Simulation summary

| formula | symmetry | system | theory | remark | result |
|---|---|---|---|---|---|
| monoclinic HfO2 | P21/c, monoclinic | W dopant on a Hf site paired with an O vacancy defect, on an O site with 3 Hf neighbours (mean bond length 2.08 Å), total moment 2 μB at q = +2 and 1 μB at q = +1, metastable geometry at q = +2 and +1 | r²SCAN | such energies were too low in their lab check | vertical emission energy for radiative electron capture at charge state +2 1.10 eV; vertical photoionization energy for electron emission from charge state +1 2.91 eV |
| HfZrO4 | Pc | Y on Hf's site next to interstitial H, polar orthorhombic phase, Hf and Zr in alternate (001) planes, charge +1, spin 1/2, about C1 symmetry, nucleus: O with 2 Zr at 2.06 to 2.36 Å, 1 Hf at 2.16 Å and 1 O at 2.34 Å, 2.34 Å from the atom with the most spin | HSE06 | - | ¹⁷O hyperfine coupling (Axx + Ayy + Azz)/3 -43.4 MHz; ¹⁷O dipolar hyperfine coupling T (A∥ = a_iso + 2T) -54.2 MHz; eQV_zz/h at the ¹⁷O nucleus -5.35 MHz; EFG asymmetry (Vxx − Vyy)/Vzz 0.36; Voronoi spin population of the atom 0.334 electrons; site-projected net spin of s character (PAW sphere) 0.008 electrons |
| amorphous In-Ga-Zn oxide (In:Ga:Zn = 1:4:1) | - | Zn atom (bonded to 4 O at 1.87 to 2.11 Å), defect-free, quenched sample 5 | LAK on r²SCAN geometries | such values missed their lab check; a learned potential made the glass | C_Q (e²qQ/h) of ⁶⁷Zn -31.6 MHz |
| amorphous gallium zinc oxide with an atomic Ga:Zn ratio of 1:2 | - | Ga atom (bonded to 4 O; 2.29 Å from the defect) at interstitial H (charge -1; as a hydroxyl; nearest metals Ga at 2.3 Å, Zn at 2.4 Å, Zn at 2.6 Å, Zn at 2.7 Å and Zn at 3.0 Å) | HSE06 on r²SCAN geometries | such values missed their lab check; a learned potential made the glass; metals trap two of the electrons, and in HSE06 such forms are almost never as stable as charge +1; includes a lasting rearrangement of the glass | quadrupole interaction constant C_Q of the ⁷¹Ga nucleus 19.3 MHz |